LuPtP in P-6m2, (11-20) surface, 6.1 Å film; hybrid DFT (HSE06); average DOS within approximately ±0.2 eV of the Fermi level 0.223 states/eV per atom
LaYO<sub>4</sub> (lanthanum yttrium oxide) in Cm, monoclinic, (010) face, 5.9 Å film; EV93; calculated smallest valence-to-conduction band gap at the same k-point 1.871 eV
ScGa<sub>2</sub>Al<sub>3</sub>N<sub>6</sub> (scandium gallium aluminum nitride) in P3m1, trigonal, neutral nitrogen vacancy (VN) (site 2 of 6), 36-atom cell; AM05; calculated width of the largest electronic gap close to E<sub>F</sub> 1.296 eV; calculated energy gap between occupied and unoccupied states 0.082 eV
K<sub>2</sub>PtTe<sub>2</sub> (potassium platinum telluride) in Immm, orthorhombic; DFT (r2SCAN); directionally averaged hole effective mass (harmonic mean) 1.376 mₑ